Calculated properties

| Formula | Space group | Case | Method | Result | measured |
|---|---|---|---|---|---|
| potassium metaarsenite (KAsO$_2$) | #72 | - | DFT-r2SCAN | energy of formation -1.63 eV/atom | - |
| monoclinic CsHSO₄ | P2₁ | - | DFT-r2SCAN | density 3.32 g/cm³; energy above competing phases -25 meV/atom; cohesive energy 4.15 eV/atom | CsHSO4 (P21/c): density 3.352 g/cm³ (289 K) |
| Cs$_2$LiV$_3$F$_{12}$ | #166 | - | r2SCAN+U | density 3.90 g/cm³; energy above competing phases -13 meV/atom | - |
| platinum monoboride (PtB) | #139 | - | DFT-PBE | density 12.30 g/cm³; energy above competing phases 4 meV/atom; cohesive energy 6.08 eV/atom; states at Fermi level 0.09 per eV per atom | PtB (hexagonal, P63/mmc): density 17.25 g/cm³ (theoretical density) |
| MnO(SeO$_3$) | #11 | - | DFT-r2SCAN | energy of formation -1.27 eV/atom | - |
| CsLi$_3$(N$_3$)$_4$ | #12 | - | DFT-r2SCAN | energy of formation -0.10 eV/atom | - |
| Na$_2$Fe$_3$O$_6$ | #12 | - | DFT-r2SCAN | computed band gap 0.57 eV | - |
| Sr2CrMoO6 | P21/c | - | r2SCAN+U | energy of formation -2.73 eV/atom | - |
| sodium rhenate(VII) (NaReO$_4$) | #141 | - | r2SCAN+rVV10 | net moment 0.00 μB/atom | - |
| Li$_2$CuBN$_2$ | #136 | - | DFT-r2SCAN | computed least direct gap 2.73 eV | - |
| Y$_3$BiS$_6$ | #6 | - | r2SCAN+D4 | density 4.15 g/cm³; energy above competing phases 41 meV/atom | - |
| Li3Ga2 | R-3m | - | DFT-r2SCAN | bulk modulus 42 GPa | - |
| GdPd$_6$Pt | #225 | - | DFT-PBE | energy of formation -0.45 eV/atom | - |
| tetragonal bismuth iron oxide | - | - | r2SCAN+U | energy of formation -1.52 eV/atom | - |
| lithium orthomolybdate (Li$_2$MoO$_4$) | #122 | gap: HSE06 | the Bethe-Salpeter equation (on r2SCAN's bands, from HSE06's gap) | photon energy of the first bright exciton (counted from HSE06's gap) 3.40 eV | - |
| B1 yttrium monoantimonide | - | - | DFT-HSE06 | net moment 0.00 μB/atom | - |